Computed values

amorphous SiO2 surface carrying 4.1 × 10¹⁴ OH/cm², band of the antisymmetric deformation of CH3 bonded to N (4 modes per cell) at the reacting site after the step O-H* + SiMe3(NMe2) → O-SiMe2(NMe2)* + CH4, simulation cell of 1.5 nm²; rev-vdW-DF2 (remark: such values missed their lab check in r2SCAN+rVV10; one small patch, and a learned potential made the glass; the product may have lower forms); intensity-weighted harmonic frequency ΣI_iω_i/ΣI_i 1448 cm-1